Ba2HF3 in R3m, No. 160, (11-20) facet, film thickness 8.7 Å / PBEsol / electron affinity 0.72 eV
InGa2P3 in Imm2, No. 44, (100) facet, film thickness 7.9 Å / r2SCAN / electron affinity 4.02 eV
SnGeSeTe in R3m, No. 160, (11-20) facet, film thickness 8.3 Å / PBEsol / electron affinity 4.11 eV
InSbSe3 in R3m, No. 160, sheet, 1L / r2SCAN+D4 (remark: doubtful) / electron affinity 4.48 eV